DFT results

According to GGA-PBE, the (111) surface of NiSi2 (Fm-3m) (6.2 Å film) (remark: doubtful: it includes the strain energy of another functional's geometry) has a surface energy per unit area of 1.07 J/m2.

According to PET-MAD-S 1.6 (machine-learned potential), the (110) surface plane of rocksalt hafnium monocarbide (Fm-3m) (film 14.5 angstroms in thickness) has a surface energy per unit area of 3.76 J/m2. As measured, HfC (phase not stated) has a mean surface energy of 2.13 J/m² (1723 K, multiphase equilibrium).

At the MACE-MPA-0 (machine-learned potential) level, the (010) surface of LiNb2O5 (Pmmn) (12.1 Å film) shows a surface energy per unit area of 0.62 J/m2.

According to MACE-MPA-0 (machine-learned potential), the (10-10) surface plane of Co2Pd (P-3m1) (film 9.1 angstroms in thickness) has a surface energy per unit area of 1.85 J/m2.

At the MACE-MPA-0+D3(BJ) (machine-learned potential) level, the (100) surface plane of α-cristobalite germanium oxide (P41212) (film 7.4 angstroms in thickness) shows a surface energy per unit area of 0.64 J/m2.

According to r²SCAN, the (100) surface plane of ordered Sr0.5Ca0.5TiO3 (I-42m) (film 10.9 angstroms in thickness) has a surface energy per unit area of 1.10 J/m2.

According to r²SCAN, the (001) surface plane of tungsten digermanide (I4/mmm) (film 16.4 angstroms in thickness) (remark: doubtful: it includes the strain energy of another functional's geometry) has a surface energy per unit area of 1.68 J/m2.

At the GGA-PBEsol level, the (11-20) surface plane of WTaN2 (P3m1) (film 6.1 angstroms in thickness) shows a surface energy per unit area of 1.47 J/m2.

According to r²SCAN, the (010) surface plane of cryolite-type ScNa3Cl6 (film 7.2 angstroms in thickness) (remark: doubtful: it includes the strain energy of another functional's geometry) has a surface energy per unit area of 0.30 J/m2.

At the PBE+D3(BJ) level, the (111) surface plane of alpha′-InAg3 (Pm-3m) (film 7.3 angstroms in thickness) (remark: doubtful: it includes the strain energy of another functional's geometry) shows a surface energy per unit area of 1.09 J/m2.

According to GGA-PBE, the (001) surface plane of rutile-type iridium dioxide (film 6.3 angstroms in thickness) has a surface energy per unit area of 2.31 J/m2.

At the GGA-PBE level, the (0001) surface plane of RuCo3 (P63/mmc) (film 8.0 angstroms in thickness) (remark: doubtful: it includes the strain energy of another functional's geometry) shows a surface energy per unit area of 2.32 J/m2.